Calculated properties

With r2SCAN, we obtain for an O atom (bonded to 1 In and 2 Ga; 2.76 Å from the defect) at an O vacancy holding one H (charge +1; as H on metal; the missing O was bonded to 2 Ga and 1 Zn; nearest metals Ga at 1.9 Å, Zn at 2.7 Å, Ga at 3.1 Å, Zn at 3.2 Å and Ga at 3.3 Å) in low-density amorphous structure of InGaZnO4 at 5.24 grams per cubic centimetre (remark: not checked against measurements; a learned potential made the glass; without the cell's charged background, about 0.2 eV higher per unit of positive charge; with the core hole its sign may differ) an initial-state O 1s binding-energy shift (relative to its element's mean in the defect-free film) of 0.41 eV and an initial-state O 1s binding-energy shift (relative to the same atom without the defect) of 0.13 eV.
With HSE06-D3(BJ)//r²SCAN+rVV10, we obtain for the etch step (*O)3Si(SH) + HF(g) → (*O)3SiF + H2S(g) (HF replacing SH) on α-cristobalite SiO2(101) at a single-silanol coverage of 4.9 groups/nm² (1.63 nm² cell) (remark: r2SCAN+rVV10 missed its lab check on barriers) an activation barrier (from the adsorbed state) of 1.57 eV, a transition-state energy (relative to the separated reactants) of 1.07 eV and a reverse barrier (from the adsorbed products) of 1.96 eV.